First-principles data

Within r2SCAN-D4//ωB97X-D3(BJ), the homogeneous gas-phase protolytic reaction between TiBr₃Cl and HCl producing TiBr₂Cl₂ and HBr (remark: the same calculation in ωB97M-V missed its lab check on transition metals' reaction enthalpies) is found to have a molar reaction enthalpy ΔrH at T = 298 K of -0.1 kJ mol⁻¹.